Compound; Case; Theory; Remark; ⁷¹Ga quadrupolar coupling constant C_Q [MHz]
amorphous InGaZnO4 quenched at 3 K/ps; "Ga atom (bonded to 4 O; to 5 O without the defect; 2.44 Å from the defect) at an O vacancy (charge +2; the missing O was bonded to 1 In and 2 Ga; nearest metals Ga at 2.4 Å, Zn at 2.7 Å, Ga at 2.7 Å, In at 2.8 Å and Zn at 2.8 Å)"; HSE06 on r2SCAN geometries; "such values missed their lab check; a learned potential made the glass; the sign means little, as η is near 1"; -14.7